Calculated properties

Calculations on InGa2Al2As5 (space group Imm2) (using the InGa2Al2P5 cell parameters) with MGGAC yield a calculated energy gap of 1.86 eV.

With PBEsol, we obtain for Cd4SSe2Te (space group P-4m2) a bulk modulus B of 51 GPa.

Calculations on NiBi2 (space group C2/m) (+1.6% uniaxial strain along [001]) with r²SCAN yield a lowest ω_opt(Γ) (< 0 if imaginary) of 47.70 cm-1.

With r2SCAN+SOC, we obtain for Fe2Pd3Au (space group P4/mmm) a density of states within about 0.2 eV of the Fermi energy of 0.705 states/eV per atom, a maximum site-projected spin moment of 3.292 μ_B and a largest magnitude of the atomic orbital moment μ_L of 0.060 μ_B.

With r²SCAN, we obtain for Ba2CoSn (space group R3m) a ρ of 4.458 g/cc, an average nearest-neighbor distance of 3.109 Å, a length of lattice vector a of 4.718 Å, a unit cell dimension c of 26.21 Å and an average Sn-site bond length (3 nearest neighbors) of 2.724 Å.

Calculations on Ti6InSn2 (space group P-62m) with HSE12s yield a calculated energy gap of 0.00 eV.

Calculations on SrLaPt2Zn2 (space group P-3m1) with PET-OMat-S (machine-learned potential) yield a lowest ω_opt(Γ) (< 0 if imaginary) of 54.58 cm-1.

With PET-OMAD-S (machine-learned potential), we obtain for Y3Rh2Ag (space group P4/mmm) (-1.5% biaxial strain in the (001) plane) a volume of 20.3 Å^3/atom.

Calculations on TaNi (space group P4/nmm) with PBEsol yield a formation energy per atom of -0.26 eV per atom.

Calculations on MgSb2 (space group I4122) with PBEsol yield a formation energy per atom of -0.16 eV per atom.

With HSE06, we obtain for Zr2TiCu (space group P4/mmm) (biaxially strained by +1% in the (100) plane) a density of states within about 0.2 eV of the Fermi energy of 0.544 states/eV per atom, an average Fermi velocity of 3.368 10⁵ m/s, an energy relative to the unstrained structure of 1.985 meV atom⁻¹ and an average in-plane normal stress (+ tensile, − compressive) of 1.750 GPa.

With HSE06, we obtain for Hf2OSe (space group P63/mmc) a density of states within about 0.2 eV of the Fermi energy of 0.190 states/eV per atom.

With PET-OMat-S (machine-learned potential), we obtain for Sn4Ge7Si (space group P3m1) a volume of 27.6 Å^3/atom.

Calculations on GdGeO (space group C2/m) (using the GdSiO cell parameters) with HSE06 yield a calculated energy gap of 1.30 eV.

With DD-PBE0, we obtain for ordered MgS0.5Se0.5 (space group P-4m2) (uniaxial strain ∥ [001]: -1.2%) a calculated energy gap of 4.38 eV.

With r²SCAN, we obtain for AgHg2InSe4 (space group I-42m) a formation energy per atom of -0.39 eV per atom.

Calculations on β-trisilicon tetranitride (biaxially strained by +1.5% in the (0001) plane) with LDA yield an energy relative to the unstrained structure of 8.036 meV atom⁻¹ and an average in-plane normal stress (+ tensile, − compressive) of 8.240 GPa.

With r²SCAN, we obtain for Hg4SiGe3Te4 (space group P3m1) a calculated energy gap of 0.00 eV.

With PET-OMat-S (machine-learned potential), we obtain for Pt2Te2SeS (space group Pm) a polycrystalline shear modulus in the Voigt-Reuss-Hill approximation of 30.60 GPa, a Young's modulus (Voigt–Reuss–Hill average) of 75.55 GPa, a Poisson's ratio (Hill) of 0.235, a polycrystalline P-wave velocity of 3.107 km s⁻¹, a v_t (polycrystal) of 1.829 km s⁻¹ and a Debye temperature from elastic wave velocities of 212.6 K.

Calculations on LaOsH6 (space group R-3m) with MACE-MPA-0 (machine-learned potential) (remark: doubtful: it relaxed to a cell whose proportions differ from the given one's by over 8%) yield a bulk modulus B of 62 GPa.

Calculations on HfOsCoGa (space group F-43m) with PBEsol yield a volume of 14.3 Å^3/atom.

With PBEsol, we obtain for gamma-germanium(IV) nitride (uniaxial strain ∥ [111]: +3%) an energy relative to the unstrained structure of 13.68 meV atom⁻¹ and a σ_uniaxial (tensile > 0) of 14.46 GPa.

With EAM (force field), we obtain for TaPt3 (space group P4/mmm) (remark: doubtful: it relaxed to a cell whose proportions differ from the given one's by over 8%) a polycrystalline shear modulus in the Voigt-Reuss-Hill approximation of 29.03 GPa, a Young's modulus (Voigt–Reuss–Hill average) of 83.11 GPa, a second-order elastic constant C11 of 349.8 GPa, a second-order elastic constant C12 of 149.0 GPa, a second-order elastic constant C13 of 188.4 GPa and a second-order elastic constant C33 of 189.4 GPa.

With PBEsol, we obtain for FeIr2 (space group P-3m1) a density of states within about 0.4 eV of the Fermi energy of 1.075 states/eV per atom, a spin polarization around the Fermi energy of 0.24 % and a maximum site-projected spin moment of 2.359 μ_B.

Calculations on Ca3SeC3 (space group Cmmm) (uniaxial strain ∥ [010]: +1%) with PBEsol yield an energy relative to the unstrained structure of 0.965 meV atom⁻¹ and a σ_uniaxial (tensile > 0) of 1.567 GPa.

Calculations on MgYScPt2 (space group I-4m2) with PBEsol yield a lowest ω_opt(Γ) (< 0 if imaginary) of 70.44 cm-1.

Calculations on LiAgAl2Se4 (space group I-4) with LDA yield a calculated min. direct gap of 2.034 eV.

With r²SCAN, we obtain for Hf4CO3 (space group Pm-3m) a formation energy per atom of -1.97 eV per atom.

Calculations on ilmenite-type LN (space group R-3) (biaxially strained by -2% in the (11-20) plane) with r²SCAN yield a lowest ω_opt(Γ) (< 0 if imaginary) of 176.8 cm-1.

Calculations on TiCd2 (space group P6/mmm) with MACE-MPA-0 (machine-learned potential) (remark: without LO-TO splitting) yield a highest-frequency Γ mode without LO–TO splitting of 182 cm-1.

Calculations on YHfZn2 (space group P4/mmm) with SevenNet-0 (machine-learned potential) yield a second-order elastic constant C44 of 26.04 GPa, a Poisson's ratio (Hill) of 0.399, a polycrystalline P-wave velocity of 3.670 km s⁻¹, a v_t (polycrystal) of 1.502 km s⁻¹ and a Debye temperature from elastic wave velocities of 185.7 K.

Calculations on Na2ScF5 (space group Immm) (pressurized to 6 GPa) with RS-DDH+SOC yield a calculated min. direct gap of 11.69 eV.